DFT results

With r²SCAN, we obtain for Nb2Cu (Fmmm) a magnetic moment per atom of 0.0 Bohr magnetons per atom.
Calculations on Nb3 O6 Ti1 (R-3, No. 148) with HSE06 yield a volume of 13 A^3/atom.